Relaxed structures from a DFT study of Ti substituting for Cu at the Σ5 (210)[001] symmetric tilt grain boundary in fcc Cu; one Ti atom per 0.14 nm² of boundary, pulled along its normal at 0 K with the lateral lattice held, 30-site bicrystal 3.6 Å across at its narrowest with boundaries 12 Å apart

They can include metastable forms, forms that only their symmetry keeps from distorting, and reference structures, such as a clean host or a free molecule. Many lattices were held, and may come from another functional. Learned potentials proposed many of the starting structures, and made any amorphous part.

A periodic cell (28 Cu and 2 Ti atoms), relaxed in RPBE with the lattice held, which leaves a tensile stress of 13.8 GPa along z:
30
Lattice="3.6801 0 0 -1.84 4.1144 0 0 0 29.7891" pbc="T T T"
Cu -0.929 3.418 0.478
Cu 0.912 1.803 1.353
Cu 2.751 0.226 2.294
Cu -0.929 2.731 3.247
Cu 0.911 1.13 4.152
Cu 0.91 3.638 5.06
Cu 2.749 2.036 5.982
Cu 0.91 0.433 6.906
Cu 0.908 2.942 7.813
Cu 2.748 1.341 8.718
Cu -0.933 3.847 9.67
Cu 0.906 2.27 10.612
Cu 2.747 0.656 11.487
Ti -0.934 3.14 12.567
Cu 0.908 1.489 13.511
Cu 0.905 3.97 14.541
Cu 0.896 1.922 16.21
Cu -0.948 3.622 17.2
Cu 2.733 1.176 18.103
Cu 0.893 2.825 18.99
Cu 0.892 0.374 19.956
Cu 2.732 2.035 20.87
Cu 0.892 3.696 21.783
Cu 0.892 1.246 22.751
Cu -0.948 2.895 23.637
Cu 2.731 0.448 24.54
Cu 0.891 2.145 25.527
Cu 0.914 0.11 27.214
Cu 0.91 2.586 28.238
Ti 2.75 0.935 29.187
